Calculated properties

Si$_{3}$H$_{8}$* → SiH$_{3}$SiHSiH$_{3}$* + H* on Cl-precovered, Si-terminated CoSi$_{2}$(111) (9.0 Cl/nm²), cell cross-section 1.12 nm^2 by harmonic transition-state theory on r2SCAN+rVV10//rev-vdW-DF2 (remark: the same calculation in rev-vdW-DF2 missed its lab check on clean surfaces' barriers; the surface itself rearranges; the layer rearranges into a higher form than its reference, and a lower one may exist; may include a further rebuilding of the surface) => log10 of the forward rate constant in s⁻¹ (200 °C) -13.1, log10 of the forward rate constant in s⁻¹ (300 °C) -8.9, log10 of the forward rate constant in s⁻¹ (400 °C) -5.9, log10 of the backward rate constant in s⁻¹ (300 °C, per site at unit coverages) -0.2, log10 of the reaction probability per collision from the gas (300 °C, if the layer doesn't block it) -22.3